PBE0-D3(BJ) on r2SCAN+rVV10 geometries predicts that the reaction Si-O + CH3OH → Si-OCH3 + H-O of one molecule with one Si-O bond in phosphosilicate glass with one P to eight Si (modelled as Si32P4O74) (at one 1.61 Å bond picked as typical, with the attacked Si bonded to 4 O, and the leaving O to 2 Si at an angle of 162° to the bond) (remark: the same calculation in r2SCAN+rVV10 missed its lab check on reaction energies; the glass is a bond-switching model) has a ΔrE relative to the infinitely separated molecule and glass, negative if exoergic of 0.76 eV.
rev-vdW-DF2 gives the reaction H₂* → 2 H* on Ru(10-15) precovered with 1.8 dmbd per nm² (1.69 nm² cell, dmbd: 2,3-dimethylbutadiene) (remark: not checked against measurements; an adsorbed state may be short-lived; it may split as it lands) a ΔEr (each adsorbed species calculated separately) of -0.76 eV.
optB88-vdW//rev-vdW-DF2 predicts that the reaction MoH(Cp)* → Mo(Cp)* + H* on Mo/Si-terminated tetragonal MoSi2(110) (remark: this method puts whole depositions too far uphill) has a ΔEr (each adsorbed species calculated separately) of 0.74 eV.
rev-vdW-DF2 gives the reaction CH3CH2CH2CH2* → CH3CH2CH2CH* + H* on Ir(100) (remark: not checked against measurements) a ΔEr (each adsorbed species calculated separately) of -0.42 eV.
RPBE//r2SCAN+rVV10 gives the etch step CCl4(g) → CCl3 (on 2 Rh) + Cl (on 3 Rh), where the CCl3 is held only through its Cl, with no bond from its C to the surface (CCl4 breaking its C-Cl bond) on Rh (111) surface, no adsorbates (0.99 nm^2 surface supercell) (remark: not checked against measurements; a far lower form of the product probably exists; its electronic state is in doubt; r2SCAN+rVV10's magnetism here may be an artefact) a reaction energy relative to the separated reactants of 0.17 eV.
optB88-vdW//rev-vdW-DF2 predicts that loss of one H atom from adsorbed CH₂NH to the surface, forming CH₂N* and H*, on Al-terminated Ni₂Al₃(10-11) (remark: not checked against measurements) has a ΔEr (each adsorbed species calculated separately) of -0.11 eV.
r2SCAN+rVV10 predicts that the etch step (*Ge)3GeF + HF(g) + NH3(g) → (*Ge)2GeF2 + *GeH + NH3(g) (HF breaking the Ge-Ge back bond, with NH3 as the proton's relay) on Ge(111) surface with each topmost Ge atom bonded to one H atom (supercell cross-section 1.25 nm²) (remark: not checked against measurements) has an overall reaction energy (isolated reactants to isolated products) of 0.24 eV.
HSE06-D3(BJ)//r2SCAN+rVV10 gives the reaction O-H* + Ti(OiPr)4 → O-Ti(OiPr)3* + iPrOH (first ligand exchange) on hydroxylated monoclinic ZrO₂(-111) surface bearing 4.5 bridging OH per nm² (slab area 1.33 nm² per cell) (remark: not checked against measurements) an overall reaction energy ΔE (isolated reactants → isolated products) of -3.11 eV, a reaction energy from separated reactants to separated products at the most favorable site found of -3.19 eV, an energy of the adsorbed products relative to the separated reactants, prior to desorption of -2.98 eV and an energy cost of releasing the product molecule from the surface into the gas phase of -0.13 eV.
rev-vdW-DF2 on r2SCAN+rVV10 geometries predicts that the reaction Sc-O + HF → Sc-F + H-O of one molecule with one Sc-O bond in non-crystalline Sc₂O₃ (arithmetic mean across 3 typical bonds) (remark: the same calculation in r2SCAN+rVV10 missed its lab check on reaction energies; a learned potential made the glass; the search is unsure in glasses with a metal; many such bonds gave no path; at some sites the attacked bond doesn't fully break; at some sites it includes a lasting rearrangement of the glass) has a ΔrE relative to the infinitely separated molecule and glass, negative if exoergic of -0.09 eV.
r2SCAN+rVV10//rev-vdW-DF2 gives the reaction Al(CH3)3* → Al(CH3)2* + CH3* on Al/Ru-terminated RuAl(110) (remark: this method puts whole depositions too far uphill; the slab's lower magnetic state isn't used) a ΔEr (each adsorbed species calculated separately) of -0.41 eV.
RPBE//rev-vdW-DF2 gives loss of one H atom from adsorbed NH₂ to the surface, forming NH* and H*, on Al-terminated NiAl(100) (remark: not checked against measurements) a ΔEr (each adsorbed species calculated separately) of 0.42 eV.
optB88-vdW//rev-vdW-DF2 predicts that SiF₃CH₃(a) → CH₃(a) + SiF₃(a), Ti₅Si₃(0001), Si/Ti termination (remark: not checked against measurements; the program warned about an electronic state) has a ΔEr (each adsorbed species calculated separately) of -0.92 eV.
rev-vdW-DF2//r2SCAN+rVV10 predicts that the reaction H(g) + H* → H2(g) (abstraction by a radical) at a surface Sn atom next to Ge on H-covered Ge(001)-2×1 (2.56 nm² cell) (remark: not checked against measurements) has a reaction energy ΔE, separated reactants → separated products of -2.03 eV, a ΔE_rxn from the separated reactants to the adsorbed products, prior to desorption of -2.06 eV and an E_des (product) of 0.03 eV.
optB88-vdW//rev-vdW-DF2 gives the reaction Mo((CH3)3CN)2(N(CH3)2)2* → Mo((CH3)3CN)(N(CH3)2)2* + (CH3)3CN* on Si-terminated Mo5Si3(110) (remark: this method puts whole depositions too far uphill) a ΔEr (each adsorbed species calculated separately) of -1.48 eV.
rev-vdW-DF2 predicts that the reaction N2O* → NO* + N* on Mo(110) precovered with 8.9 Cl per nm² (1.12 nm² cell) (remark: not checked against measurements; the layer rearranges into a higher form than its reference, and a lower one may exist; an adsorbed state may be short-lived) has a ΔEr (each adsorbed species calculated separately) of -1.56 eV.
rev-vdW-DF2 on r2SCAN+rVV10 geometries predicts that the reaction Ta-O + HCl → Ta-Cl + H-O of one molecule with one Ta-O bond in non-crystalline Ta₂O₅ (min. found across such bonds) (remark: the same calculation in r2SCAN+rVV10 missed its lab check on reaction energies; a learned potential made the glass; the search is unsure in glasses with a metal; the attacked bond doesn't fully break) has a ΔrE relative to the infinitely separated molecule and glass, negative if exoergic of -0.81 eV.